First-principles data

GaF3(01-12) at its fivefold site, reaction GaCl2* + F* + HCl(g) → GaCl3* + HF(g) at a top Ga atom (originally bonded to 5 F), 2.01 nm² cell | rev-vdW-DF2//r2SCAN+rVV10 (remark: not checked against measurements; a state may be metastable) | reaction energy of the ligand's uptake 0.43 eV
gas-phase reaction SiCl(CH3)3 + SiH3N(CH3)2 → Si(CH3)3(N(CH3)2) + SiH3Cl | PW6B95-D3(BJ)//ωB97X-D3(BJ) (remark: not checked against measurements) | reaction enthalpy at 298 K 16.8 kJ/mol
amorphous HfO2 (6.7 F nm⁻²), reaction HfI2* + 2 F* → Hf vacancy + HfF2I2(g) at a top Hf atom (originally bonded to 5 F and 1 O), 1.19 nm² cell | ωB97M-V//r2SCAN+rVV10 (remark: not checked against measurements; a state may be metastable; one patch of a glass that a learned potential made; the surface is metastable, as it has a lower form) | desorption energy of the etch product 4.53 eV
Ni substituting for Al at the coincidence interface of NiAl(110) with bcc Ta(110), one antisite atom per 0.70 nm², matched at 2:3 surface cells, rotated by 0°, Ta strained by 0.1% and 0.1% | r2SCAN (remark: not checked against measurements; an idealized interface, with no sites tried inside the Ta) | segregation energy from a substitutional site in bulk NiAl (negative if bound) (most stable site) -0.33 eV
the reaction CH4* → CH3* + H* on Al-terminated θ-CuAl2(001) precovered with 8.2 CH3 per nm², 1.46 nm² cell | harmonic transition-state theory on RPBE//rev-vdW-DF2 (remark: the surface itself rearranges; the layer rearranges into a higher form than its reference, and a lower one may exist) | log10 of the backward rate constant in s⁻¹ (300 °C, per site at unit coverages) 1.2
ZrO2 in the antipolar orthorhombic phase, space group Pbca (No. 61), clamped to the polar phase's (001) plane at 0% biaxial strain, in its own lowest orientation | r2SCAN+rVV10 (remark: not checked against measurements) | energy relative to the polar Pca21 film -13.2 meV per formula unit
SiCl2N(CH3)2_ad → SiClN(CH3)2_ad + Cl_ad on RhSi(011) (MnP-type, Si-terminated, axes b < a < c) | optB88-vdW//rev-vdW-DF2 (remark: not checked against measurements) | reaction energy (each species adsorbed separately) -0.40 eV
amorphous InGaZnO4 quenched at 3 K/ps, O atom (bonded to 1 Ga and 3 Zn; to 1 In, 1 Ga and 2 Zn without the defect; 2.13 Å from the defect) at interstitial H (charge -1; as a hydroxyl; nearest metals Zn at 2.3 Å, Zn at 2.5 Å, In at 2.6 Å, In at 2.6 Å and Ga at 3.0 Å) | HSE06 on r2SCAN geometries (remark: such values missed their lab check; a learned potential made the glass; it may ionize in a larger cell; metals trap two of the electrons, and in HSE06 such forms are almost never as stable as charge +1) | quadrupole coupling C_Q of ¹⁷O 1.61 MHz
amorphous SiO2, one HCl molecule, at one cell's bottleneck, in a ring of 9 Si and 9 O atoms, centred 2.51 Å from the nearest atom of the undisturbed glass, closest contact H to O 1.70 Å | PBE0-D3(BJ) on r2SCAN+rVV10 geometries (remark: not checked against measurements; a learned potential made the glass) | barrier to permeation (highest point of the easiest path through the glass, relative to the free gas) 0.13 eV | barrier to diffusion (highest point of the easiest path through the glass, relative to the lowest site) 0.55 eV
the fourth transition state in the aqueous cleavage of the Ti-N bond of Ti(OH)3-NH2 (a cluster model of the oxidised surface of a nitride of Ti) by H2O2 (keeping its O-O bond), 3 further explicit waters, etchant at 1 mol/L, a path on which the metal first binds the new group; at this point: Ti-N breaks | ωB97M-V/SMD//B3LYP-D4 | Ti-N Wiberg bond order (bond to the leaving group) 0.06 | intrinsic atomic orbital charge on the central Ti 1.49 e | intrinsic atomic orbital charge on the leaving N -0.85 e
free-standing h-BN monolayer with one B vacancy, the 3 atoms bordering it swapped for O, plus one Nb adatom, where it lands, in a periodic sheet of 71 atoms | r2SCAN+rVV10 | highest filled level relative to the vacuum (on the atom's side) -3.05 eV | lowest empty level relative to the vacuum (on the atom's side) -1.96 eV
gas-phase dissociation Mo(Me-amd)2 → Mo(Me-amd) + Me-amd, Me-amd: N,N'-dimethylacetamidinato | B2GP-PLYP-D3(BJ)//ωB97X-D3(BJ) (remark: not checked against measurements) | bond dissociation energy at 0 K 5.07 eV
Zr2Si (I4/mcm), interstitial C atom (C_i) | PBEsol + defect scattering theory (remark: not checked against measurements) | residual resistivity in the dilute limit (averaged over directions) 34.1 μΩ cm per at.%
gaseous GeF3(NH2)⁻, doublet, anion of: aminotrifluorogermane | ωB97X-D3(BJ) | shortest Ge-F distance (center to ligand) 1.792 Å | longest Ge-F distance (center to ligand) 1.865 Å | Ge-N distance 1.861 Å | smallest F-Ge-F angle 94 degrees | largest F-Ge-F angle 169 degrees | smallest F-Ge-N angle 93 degrees
tetragonal BaNi2As2 (I4/mmm), r2SCAN structure | r2SCAN | product ρλ of resistivity and mean free path (constant mean free path, along a) 8.96 ×10⁻¹⁶ Ω m² | product ρλ of resistivity and mean free path (constant mean free path, along c) 29.5 ×10⁻¹⁶ Ω m² | product ρλ of resistivity and mean free path (constant mean free path, from the conductivity's mean over directions) 11.7 ×10⁻¹⁶ Ω m²
transfer of N(CH3)2 from adsorbed Al(N(CH3)2)F to the Al-terminated Al3Ta(110) surface leaving adsorbed AlF | harmonic transition-state theory on rev-vdW-DF2 (remark: this method missed its lab check on barriers) | log10 of the forward rate constant in s⁻¹ (200 °C) 1.6 | log10 of the forward rate constant in s⁻¹ (300 °C) 3.7 | log10 of the forward rate constant in s⁻¹ (400 °C) 5.1 | log10 of the backward rate constant in s⁻¹ (300 °C, per site at unit coverages) 8.6
Si(110) with adsorbed H covering the rest of the surface, band of the wag of SiH2 bonded to Cl and Si (one mode per cell) at the reacting site after the step SiH2Cl2(g) → SiH2Cl* + Cl* (at two bonded surface atoms (bare Si and bare Si)), 1.3 nm² cell | r2SCAN+rVV10 (remark: not checked against measurements; this method's intensities are noisy on Si and Ge, and weak ones by twofold or more; the product may have lower forms) | infrared intensity (per cell, field normal to the surface) 94 km/mol
V_Si near the SiO2/Si(110) interface, 4.7 Å into the Si from interface 1, at a site bonded to 4 Si | HSE06 (remark: one site in one model; one charge is only metastable; a nearby site is lower; a lower state of another sort isn't counted; this method missed its lab check) | transition level above valence band of Si (+2/+1) -0.24 eV | transition level below conduction band of Si (+2/+1) 1.37 eV | transition level above valence band of amorphous SiO2 (+2/+1) 3.30 eV | transition level below conduction band of amorphous SiO2 (+2/+1) 4.17 eV | transition level above valence band of Si (+1/0) -0.17 eV | transition level below conduction band of Si (+1/0) 1.30 eV
amorphous carbon-doped silicon oxide (SiCOH) with a methyl/Si molar ratio of two thirds (represented by Si27C18O45H54), reaction Si-O + HCl → Si-Cl + H-O of one molecule with one Si-O bond, at one 1.63 Å bond picked for a low transition state, with the attacked Si bonded to 3 O and 1 C, and the leaving O to 2 Si at an angle of 140° to the bond | PBE0-D3(BJ) on r2SCAN+rVV10 geometries (remark: not checked against measurements; the glass is a bond-switching model) | energy of the molecule beside the bond before it reacts (relative to the free gas and the empty glass) -0.36 eV
gas-phase ion-pair formation e⁻ + PhNMe2 → C8H10N⁺ (SMILES [CH2]N(C)c1ccccc1) + H⁻ + e⁻, parent molecule: N,N-dimethylaniline | r2SCAN-D4//ωB97X-D3(BJ) (remark: not checked against measurements) | thermochemical threshold energy at 0 K 8.73 eV
Ti3SiC2 (P63/mmc), vacancy-assisted Cu migration, on Si's site, paired with a vacancy of Si | PBEsol on r2SCAN geometries (remark: the same calculation in r2SCAN missed its lab check) | activation energy of diffusion at a fixed vacancy concentration 0.86 eV
interstitial O at the coincidence interface of B20 CoSi(001) with Ru(0001), one solute atom per 0.96 nm², matched at 5:15 surface cells, rotated by 11.6°, Ru strained by 2.5% and -1.4% | PBEsol (remark: the same calculation in r2SCAN missed its lab check; an idealized interface, with no sites tried inside the Ru; the interface was relaxed in a higher electronic state; the conductor would break within itself first) | Rice-Wang change in the work of separation per solute atom (negative if embrittling) (solute on the Ru fracture surface) -2.49 eV
4H-SiC(0001), with one OH on each top Si atom, ordered monolayer of the aminosilane C22H49NSi (O-H* + R-SiMe2(NMe2) → O-SiMe2R* + HNMe2, R = octadecyl), 3.05 molecules per nm², 1 per cell | rev-vdW-DF2 (remark: this kind of calculation missed its lab check; on the hexagonally stacked one of this polytype's two terraces; such changes were mostly too negative) | change in work function on coating (the step in the vacuum level, with no band bending) -0.45 eV
Cs5Hg19 (I4/m), r2SCAN structure | PBEsol | product ρλ of resistivity and mean free path (constant mean free path, along a) 37.5 ×10⁻¹⁶ Ω m² | product ρλ of resistivity and mean free path (constant mean free path, along c) 72.1 ×10⁻¹⁶ Ω m² | product ρλ of resistivity and mean free path (constant mean free path, from the conductivity's mean over directions) 44.6 ×10⁻¹⁶ Ω m²